Computed values

ThCr2Si2-type BaRh2As2 in I4/mmm, no. 139 was studied in r²SCAN, where its volume-normalised absorption cross-section of a small spherical particle in water over 400–700 nm equals 17 μm²/μm³ and its volume-normalised absorption cross-section of a small spherical particle in water over 700–1350 nm equals 9.5 μm²/μm³.

Within r²SCAN, GaSnO2F in P4mm, no. 99 is found to have a theoretical volume deformation potential of the minimum direct band gap of -1.00 eV.

Within r²SCAN+U, magnesium nickel fluoride (Mg2NiF6) in P4_2/mnm, no. 136 is found to have a net magnetization of 0.00 μ_B/atom.

Within r²SCAN, manganese palladium arsenide (MnPdAs) in P-62m, no. 189 is found to have an average Bader charge of Mn of 1.00 e, an average Bader charge of Pd of -0.37 e and an average Bader charge of As of -0.62 e.